Compound; System; Theory; Remark; Stable charge across the gap of Si [e]
C-for-Si substitution near the Si3N4/Si(001) interface; z = 3.8 Å into Si, with z = 0 at interface 1; TASK; "one site in one model; shallow levels aren't counted"; 0.00
Si dangling bond (backed by three O) with P in place of the Si near the interface of SiO2 on Si(001) (model 2); a-SiO2 side of interface 1, d = 2.6 Å; r²SCAN; "one site in one model; shallow levels aren't counted"; 0.00
O_i near the interfaces of the HfO2/SiO2/Si(001) stack; 0.1 Å into the amorphous SiO2 from interface 2, the first interface of SiO2 with HfO2, bonded to 1 Hf + 1 O + 1 Si at charge 0, bonded to 1 Hf + 1 Si at charge -2; HSE06; "one site in one model; shallow levels aren't counted; the defect moves or rebonds away from this site; its depth differs with its charge"; -2
H_i near the interfaces of the ZrO2/SiO2/Si(001) stack; at 4.9 Å from interface 2 into a-ZrO2 (first SiO2/a-ZrO2 interface), q = +1: bonded to 1 O, q = -1: bonded to 3 Zr; r²SCAN; "one site in one model; shallow levels aren't counted"; -1